GGA-PBEsol predicts that Al5CuRh6 in Cmmm has a bulk modulus of 214 GPa.

r²SCAN gives neutral C_i in chromium monosilicide in P4/nmm (32-atom supercell, Cr-rich conditions) a formation energy of 2.20 eV.